Q: What does HSE give for a random mixed crystal of GaxSc1−xTaO4 (x = 0.1) (P2/c)?
A: The theoretical E_gap with SO coupling is 5.67 eV.